Calculated properties

rhombohedral NaNCO (space group R3m, rhombohedral), P = 5 GPa by GGA-PBEsol => elastic constant C44 -19.05 GPa
tetragonal TiCd (space group P4/nmm, tetragonal), +2% biaxial strain parallel to (001) by GGA-PBEsol => lattice constant a 2.921 Å, lattice constant c 8.670 Å, density 7.196 g/cm³, mean distance to the nearest neighbour 2.869 Å, shortest distance from Cd to its first shell of neighbours 2.921 Å, longest distance from Cd to its first shell of neighbours 3.088 Å [experimental value: unstrained TiCd (B11, P4/nmm): a = 2.904, c = 8.954 Å]
tetragonal GeSi5 (space group I-4m2, tetragonal) by DFT-LDA => volume 19.9 Å³/atom
trigonal In2AlN3 (space group P-3m1, trigonal), +1.2% strain applied along the [0001] axis by GGA-PBEsol => elastic constant C13 85.88 GPa, elastic constant C33 414.8 GPa, elastic constant C44 103.6 GPa, energy relative to the unstrained cell 1.884 meV/atom, uniaxial stress, positive in tension 4.588 GPa, Poisson's ratio (Hill average) 0.253
tetragonal Na2HgO2 (space group I4/mmm, tetragonal), -3% biaxial strain parallel to (001) by GGA-PBEsol (remark: doubtful) => shortest distance from Hg to its first shell of neighbours 1.976 Å, longest distance from Hg to its first shell of neighbours 1.976 Å
InAlN2 (space group R3m), -0.8% biaxial strain in the (0001) plane by HSE06@PBE => theoretical band gap 1.91 eV [experimental value: Al0.5In0.5N (alloy, wurtzite, P63mc): optical gap = 2.56 eV (film, sputtered on sapphire, degenerate n-type 10^20-10^21 cm-3, Burstein-Moss shifted)]
L12 PtCu3, +1.5% biaxial strain parallel to (111) by MEAM (force field) (remark: without LO-TO splitting) => highest zone-center phonon 196 cm-1
rhombohedral CaGa2 (space group R-3m, rhombohedral) by DFT-LDA => density of states within about 0.2 eV of the Fermi level 0.484 states/eV per atom, mean Fermi velocity 6.945 10⁵ m/s